First-principles data

PBEsol+DMFT predicts that Fe3GeO4 in I-42m (at 3 GPa) (remark: not the ground state) has a largest persistent d-electron local moment in the paramagnet of 3.790 μB and a largest instantaneous d-electron local moment of 3.825 μB.

PBEsol+DMFT predicts that Pt3Mn4Cu in I4/mmm (at 15 GPa) has a largest persistent d-electron local moment in the paramagnet of 3.168 μB and a largest instantaneous d-electron local moment of 3.423 μB.

PBEsol+DMFT gives B20 manganese monogermanide (+2% biaxial strain in the (111) plane) a largest persistent d-electron local moment in the paramagnet of 1.491 μB, a largest instantaneous d-electron local moment of 2.402 μB and a quasiparticle mass enhancement 1/Z of 3.119.

PBEsol+DMFT gives W5MoN6 in P3m1 a largest persistent d-electron local moment in the paramagnet of 0.126 μB, a largest instantaneous d-electron local moment of 1.752 μB and a quasiparticle mass enhancement 1/Z of 1.021.

PBEsol+DMFT gives FePt2Cd in P4/mmm a largest persistent d-electron local moment in the paramagnet of 2.751 μB and a largest instantaneous d-electron local moment of 2.927 μB.

PBEsol+DMFT predicts that C6H8Cl6Cu2N4 in P-1 (-1.6% biaxial strain in the (001) plane) (remark: not the ground state) has a largest persistent d-electron local moment in the paramagnet of 0.049 μB, a largest instantaneous d-electron local moment of 0.316 μB and a quasiparticle mass enhancement 1/Z of 1.006.

PBEsol+DMFT gives Co3Ag2Cu in C2/m a largest persistent d-electron local moment in the paramagnet of 1.205 μB, a largest instantaneous d-electron local moment of 1.731 μB and a quasiparticle mass enhancement 1/Z of 3.502.

PBEsol+DMFT predicts that CrSn3 in I4/mmm has a largest persistent d-electron local moment in the paramagnet of 4.474 μB and a largest instantaneous d-electron local moment of 4.540 μB.

PBEsol+DMFT predicts that WC-type NbN in P-6m2 (+1.5% shear strain between [11-20] and [1-100]) has a largest persistent d-electron local moment in the paramagnet of 0.059 μB and a largest instantaneous d-electron local moment of 1.567 μB.

PBEsol+DMFT predicts that Fe5GaSn2 in P4/mmm has a largest persistent d-electron local moment in the paramagnet of 2.498 μB and a largest instantaneous d-electron local moment of 2.699 μB.

PBEsol+DMFT predicts that dimanganese diphosphate in P21/c has a largest persistent d-electron local moment in the paramagnet of 4.873 μB and a largest instantaneous d-electron local moment of 4.885 μB.

PBEsol+DMFT predicts that BaNbS3 in Pm-3m (+0.5% biaxial strain in the (001) plane) has a largest persistent d-electron local moment in the paramagnet of 0.198 μB, a largest instantaneous d-electron local moment of 1.696 μB and a quasiparticle mass enhancement 1/Z of 1.152.